- an O vacancy near the interface of amorphous SiO2 on amorphous InGaZnO4, 1.5 Å into the amorphous SiO2 from interface 2: TASK (remark: one site in one model; shallow levels aren't counted; includes a wider rearrangement of the stack) stable charge across the gap of amorphous InGaZnO4 2 e